AlZr3N4 in Pm-3m by r2SCAN => ΔE$_{f}$ -1.6 eV per atom